Simulation summary

formula & space group & functional & volume [Å³/atom] \\
\hline
Zr5C4N & Immm, #71 & r2SCAN & 12.9 \\
NpSr2S4 & Pbam, #55 & r2SCAN+rVV10 & 26.4 \\